Calculated properties

[rev-vdW-DF2] CuSn3O4 (space group P4mm): volume = 17 Å³ per atom
[MACE-MPA-0 (machine-learned potential)] Ga2Al3P4As (space group R3m): GH = 41.63 GPa, aggregate Young's modulus Y (VRH) = 107.9 GPa, elastic constant C11 = 153.0 GPa, elastic constant C12 = 61.87 GPa, elastic constant C13 = 49.90 GPa, elastic constant C33 = 162.0 GPa
[revPBE] ZrPtSi (space group F-43m): theoretical Eg^dir = 1.901 eV
[GFN1-xTB (tight binding)] SnSiGe2 (space group P3m1): volume = 26 Å³ per atom
[r²SCAN+rVV10] Sr2HfRuO6 (space group P4/mmm): volume = 13 Å³ per atom
[DFT (r2SCAN)] Pb3SnTi2O9 (space group Cmmm), pressurized to 3 GPa (remark: doubtful): directional harmonic mean hole mass ⟨1/mh*⟩⁻¹ = 0.520 m_e
[hybrid DFT (HSE06)] SnSeTe, sheet (remark: doubtful: this k-mesh is coarse for a metal): vacuum work function = 5.1 eV
[DFT (PBEsol)] defect chalcopyrite ZnGa2Se4 (space group I-4), (001) biaxial strain, ε = -2%: lattice constant a = 5.395 Å, c-axis length = 11.07 Å, mass per unit volume = 5.365 g/cm^3, average nearest-neighbour interatomic distance = 2.418 Å, distance from selenium to the closest atom in its first coordination shell = 2.413 Å, maximum distance from Se to its first-shell neighbors = 2.439 Å; vs experiment: unstrained ZnGa2Se4 (defect chalcopyrite, I-4): a = 5.496, c = 10.99 Å (298 K, structure uncertain), density = 5.21 g/cm³ (structure assignment uncertain)
[DFT (PBE)] ScInN2 (space group Cm), uniaxial strain ∥ [100]: -3.6%: theoretical band gap Eg = 0.9 eV
[revTPSS] WReS2Se2 (space group P-6m2): mean density of states in a window of roughly ±0.2 eV centred on EF = 0.386 states/eV per atom
[DFT (PBEsol)] Y2InGa3N6 (space group P31m), (0001) biaxial strain, ε = -1%: lattice strain Δd/d0 of the (0001) planes = 0.870 %
[PBE+U] TlCr2CoO6 (space group C2/m): lattice constant a = 5.059 Å, unit-cell parameter b = 8.823 Å, c-axis length = 5.824 Å, conventional unit-cell parameter β = 108.6 deg
[DFT (PBE)] Cr2HfCN2 (space group I4/mmm) (remark: not the ground state): mass per unit volume = 8.650 g/cm^3, average nearest-neighbour interatomic distance = 2.052 Å, lattice constant a = 3.124 Å, c-axis length = 12.69 Å, mean bond length between the Cr site and its 6 nearest neighbours = 2.162 Å
[DFT (PBEsol)] Nb3S5Se, sheet: mean density of states in a window of roughly ±0.2 eV centred on EF = 0.767 states/eV per atom
[DFT (LDA)] B3PAsSb (space group P3m1): E_form = 0.1 eV per atom
[MS2] NbSF2 (space group P4/mmm): mean density of states in a window of roughly ±0.2 eV centred on EF = 0.472 states/eV per atom, mean Fermi velocity ⟨vF⟩ = 4.892 10⁵ m/s
[DFT (r2SCAN)] HfW2TiO8 (space group P2/m), (001) biaxial strain, ε = +2.4%: lattice constant a = 4.925 Å, unit-cell parameter b = 3.026 Å, c-axis length = 9.315 Å, mass per unit volume = 8.639 g/cm^3, average nearest-neighbour interatomic distance = 1.999 Å, distance from tungsten to the closest atom in its first coordination shell = 1.922 Å
[hybrid DFT (HSE06)] ScAlO3 (space group R3c): theoretical band gap Eg = 6.7 eV
[DFT (PBEsol)] LiSr2LaTi4O12 (space group I4/mmm) (remark: doubtful: it includes the strain energy of another functional's geometry): E_form = -3.1 eV per atom
[DFT (r2SCAN)] LaIrGe (space group I41md): lattice constant a = 4.381 Å, c-axis length = 14.21 Å, mass per unit volume = 9.838 g/cm^3, average nearest-neighbour interatomic distance = 2.668 Å, distance from iridium to the closest atom in its first coordination shell = 2.447 Å, maximum distance from Ir to its first-shell neighbors = 2.459 Å
[DFT (PBEsol)] MgH2 (space group Imma), Imma symmetry before relaxation: energy relative to the rutile phase = 129.2 meV atom⁻¹
[PET-OMat-S (machine-learned potential)] CuCrS2 (space group R3m), +1% biaxial strain in the (0001) plane (remark: without LO-TO splitting): ω_max(Γ) = 391 cm^-1
[MACE-MPA-0 (machine-learned potential)] TaVP2 (space group Imm2): GH = 132.0 GPa, aggregate Young's modulus Y (VRH) = 325.2 GPa, VRH Poisson's ratio = 0.232, longitudinal wave velocity of the polycrystalline aggregate = 6.676 km s⁻¹, speed of sound (shear waves, polycrystal) = 3.946 km s⁻¹, Debye characteristic temperature from elastic data = 535.1 K
[PET-MAD-S 1.6 (machine-learned potential)] Ga5InN6 (space group P4/mmm): E_form = -0.1 eV per atom